- Ni2Co3Fe in #156: GGA-PBEsol mean atomic volume 11 Å^3/atom
- MoNb4Ta4 in #139: HSE06 N(E) within ~0.2 eV of EF 1.005 states/eV per atom
- ZnCu2SiS2Se2 in #5: GGA-PBEsol Hill-averaged shear modulus GH 33.54 GPa, Young's modulus (Voigt–Reuss–Hill average) 88.60 GPa, Poisson's ratio (Voigt–Reuss–Hill average) 0.321
- Hf6N5 in #12: r²SCAN formation enthalpy -1.7 eV per atom
- GaReSi (110) in #129, thickness t = 4.5 Å: WC (remark: doubtful: it includes the strain energy of another functional's geometry) surface energy γ 2.2 J/m2
- CoRh4Ir5 in #123, silver replacing iridium (site 2 of 3), 20% Ag-doped: vdW-DF-cx N(E) within ~0.4 eV of EF 1.208 states/eV per atom, spin polarisation in the vicinity of the Fermi level -5.72 %, net spin magnetization integrated over the cell 1.624 μ_B, max. atomic spin moment ms 1.474 μ_B
- PdPtTe3Se in #156: r2SCAN+D3(BJ) length of lattice vector a 3.984 Å, c-axis length 10.18 Å, density ρ 9.058 g/cm^3, mean nearest-neighbour (NN) spacing 2.657 Å, average layer-to-layer distance 10.18 Å
- Co6FeP4 in #187, neutral cobalt vacancy (4-fold site), 33-atom cell, chemical potentials of the pure elements: r²SCAN (remark: not the ground state; doubtful: it includes the strain energy of another functional's geometry) E_f 0.8 eV